Computed values

[PBE0-D3(BJ)//ωB97X-D3(BJ)] gas-phase dissociative electron attachment e⁻ + TeCl(NHtBu) → Te(NHtBu) + Cl⁻ (remark: not checked against measurements): thermodynamic threshold (T = 0 K) = -0.74 eV
[r2SCAN+rVV10] Hf-substituted wurtzite Al0.75Sc0.25N (cation-site fraction 6.25%) with compensating cation vacancies (cation-site fraction 2.08%), (0001) film at +2% biaxial strain, one quasi-random Al32Sc12Hf3N48 cell, uniform polarization reversal through the layered hexagonal structure (remark: this method missed its lab check; real films switch at far lower fields): intrinsic coercive field from max. dE/dP along the path, forward switching = 12.6 MV/cm, Ec,int from the path's maximum slope, backward direction = 11.8 MV/cm
[r2SCAN+rVV10//rev-vdW-DF2] the reaction Si2Cl6* → SiCl2SiCl3* + Cl* on Si-terminated Mo5Si3(110) (remark: not checked against measurements): energy of reaction with all species adsorbed separately = -2.05 eV
[LAK on r2SCAN geometries] amorphous Ga-Zn oxide (Ga:Zn = 1:1), O atom (bonded to 3 Ga; 3.28 Å from the defect) at an O vacancy (charge 0; the missing O was bonded to 1 Ga and 2 Zn; nearest metals Zn at 1.4 Å, Ga at 1.7 Å, Zn at 1.9 Å, Ga at 3.1 Å and Ga at 3.4 Å) (remark: such values missed their lab check; a learned potential made the glass): ¹⁷O quadrupolar coupling constant C_Q = 5.37 MHz
[HSE06 hybrid DFT] alpha-quartz SiO2 in P3221, Ag on Si's site, charge +1, spin 1, about C1 symmetry, nucleus: O with 1 Si at 1.70 Å and 1 Ag at 2.23 Å, 2.94 Å from the atom with the most spin (remark: a lower, rearranged state exists; may be spin-contaminated): isotropic part of the ¹⁷O hyperfine tensor = -22.1 MHz, anisotropic ¹⁷O hyperfine coupling constant b (A∥ = a + 2b) = -66.8 MHz, oxygen-17 quadrupole coupling constant (QCC) = -14.3 MHz, asymmetry parameter η = 0.58, net spin within the atom's Voronoi cell = 0.907 electrons, integrated s spin density inside the atomic PAW sphere = 0.012 electrons
[rev-vdW-DF2] bare Ru(0001), band of the antisymmetric Ru-B stretch of B bonded to three Ru (the lower in wavenumber of 2 such; one mode per cell) at the reacting site after the step BH3 → BH2* + H*, 1.0 nm² cell (remark: such values missed their lab check in r2SCAN+rVV10; the product may have lower forms): ω_harm = 384 1/cm
[r2SCAN with spin–orbit coupling + a Boltzmann size-effect model] LiRh3 in Imm2, orthorhombic, averaged over orientations, single crystal with fully diffuse surfaces (remark: not checked against measurements; its bulk resistivity comes from a calculation that missed its lab check): film resistivity ρ at t = 5 nm, T = 295 K = 21.3 micro-ohm cm, film resistivity ρ at t = 10 nm, T = 295 K = 17.3 micro-ohm cm, film resistivity ρ at t = 20 nm, T = 295 K = 15.2 micro-ohm cm, film resistivity ρ at t = 50 nm, T = 295 K = 14.1 micro-ohm cm
[r2SCAN meta-GGA] 4H-SiC in P63mc, hexagonal, complex of an aluminum atom occupying a silicon lattice site and a fluorine atom occupying a carbon lattice site, 4H polytype, charge +2, on the C site with 4 Si at 1.89 Å and the Si site with 4 C at 1.89 to 1.90 Å: Bader charge on a single Si atom at 3.8 Å from the defect centre = 2.73 e, Bader charge on a single Si atom at 3.9 Å from the defect centre = 2.72 e, Bader charge on a single C atom at 3.9 Å from the defect centre = -2.72 e, mean Bader charge per atom for 2 C atoms lying 4.0 Å from the defect center = -2.73 e
[r2SCAN meta-GGA] Si dangling bond bonded to two O atoms and one Si atom near the interface between SiO2 and Si(111), 1.4 Å into the amorphous SiO2 from interface 1, total charge 0, reaction: Si• + HCl → Si-Cl + H (remark: one path at one site in one model; the released atom ends up bonded, not free; the start was held apart, and is no minimum; the path dips below its start; not checked against measurements): EIS − E(DB⁰) − E(HCl, gas) = 0.32 eV
[r2SCAN meta-GGA] N on O's site near the interface of amorphous HfO2 on amorphous In3GaZn2O8, 2.6 Å into the amorphous In3GaZn2O8 from interface 1, at a site bonded to 3 In + 1 Zn, Fermi level at the VBM of amorphous In3GaZn2O8, against N2 molecules and O2 molecules (remark: one site in one model; includes a wider rearrangement of the stack; not checked against measurements): ΔHf (q = +2) = 3.62 eV, ΔHf (q = +1) = 4.35 eV
[r2SCAN+rVV10] Ir(111) (clean), band of the rock of CH3 bonded to Si (mixed with the antisymmetric Si-C stretch of CH3 bonded to Si; the 2nd highest in wavenumber of 3 such; 2 modes per cell) at the reacting site before the step Cl* + SiMe3* → SiMe3Cl (earlier: SiMe3Cl dissociates at its bond to Cl), 1.0 nm² cell (remark: not checked against measurements): surface-normal component of the infrared intensity per cell = 0.0 km/mol
[DFT (PBEsol)] Ru at the Rh/TaN coincidence phase boundary, (111) plane of Rh against the N-terminated (0001) plane of WC-type TaN, one solute atom per 1.00 nm², matched at 16:13 surface cells, rotated by 13.9°, TaN strained by 1.5% and 1.5% (remark: the same calculation in r2SCAN missed its lab check; an idealized interface, with no sites tried inside the TaN; the fracture surfaces are metastable): change in Griffith work of interfacial separation per solute atom (Rice-Wang, negative if embrittling), solute on the rhodium fracture surface = 0.00 eV
[ωB97X-D3(BJ)] the transition state of the gas-phase ligand exchange Pt(CH3)F5 + Al(CH3)3 → Pt(CH3)2F4 + Al(CH3)2F, triplet path: imaginary frequency magnitude = 71 1/cm, Hirshfeld partial charge summed over the first reactant's atoms = -0.32 e, net spin population on the first reactant fragment = 1.03
[HSE06 on r2SCAN geometries] amorphous indium gallium zinc oxide with an atomic ratio of In:Ga:Zn = 1:3:2, O atom (bonded to 2 Ga and 1 Zn; to 2 Ga and 2 Zn without the defect; 3.20 Å from the defect) at an O vacancy with one H 3.9 Å away (charge -1; as H on metal; the missing O was bonded to 1 Ga and 3 Zn; the metals nearest to the vacant site are Ga at 1.6 Å, Zn at 1.6 Å, Ga at 2.0 Å, Ga at 3.2 Å and Ga at 3.3 Å) (remark: such values missed their lab check; a learned potential made the glass; it may ionize in a larger cell; metals trap two of the electrons, and in HSE06 such forms are almost never as stable as charge +1): ¹⁷O quadrupolar coupling constant C_Q = -3.86 MHz
[r2SCAN-D4/SMD//B3LYP-D4] In–N bond rupture by aqueous H3PO4 attack on the [In(OH)3–NH2]⁻ cluster used to model InN in alkali, 3 further explicit waters, etchant at 1 mol/L, a path on which the metal first binds the new group (remark: this method missed its lab check; the metal has fewer neighbors than in many solids, so may react far more easily than its film; the metal may hold too few waters; ωB97M-V's barriers on metals are below measured ones): largest free energy barrier at 25 °C measured from the reactants or any preceding on- or off-pathway minimum = 52.6 kJ mol⁻¹
[r2SCAN+rVV10//rev-vdW-DF2] Co(CH2CHCH2)(CO)2* → Co(CH2CHCH2)(CO)* + CO* on Co/Si-terminated CoSi2(110) (remark: this method puts whole depositions too far uphill): energy of reaction with all species adsorbed separately = -0.44 eV